Calculated properties

Crystal	Case	Theory	Remark	Transition-state energy (relative to the separated reactants) [eV]	Shift of the transition-state energy by the inhibitor (inhibited less uninhibited surface, each at its best site) [eV]
amorphous SiO$_{2}$ with 4.1 OH/nm²	reaction O-H* + HfCp(NMe2)3 → O-Hf(C5H5)(NMe2)2* + HNMe2 (HfCp(NMe2)3 = (cyclopentadienyl)tris(dimethylamido)hafnium) at a full inhibitor layer of HCOOH (bound by HCOOH + OH* → CHO2* + H2O; 4.1 per nm²), less one molecule per cell,, 1.45 nm² periodic slab model	rev-vdW-DF2//r²SCAN+rVV10	not checked against measurements; from a constrained structure, not a true saddle; one patch of a glass that a learned potential made; other bonds change too; the slab has a lower form	-1.31	0.15